Task: estimate the DFT (r2SCAN) result for Zr2VNi (P4/mmm).
Answer: wavelength at the reflectance minimum 460 nm and R at the reflectance dip 45 %

Q: What does DFT (r2SCAN) give for SrAu6Ge2 (P4/mmm)?
A: The wavelength at the reflectance minimum is 580 nm and the R at the reflectance dip is 58 %.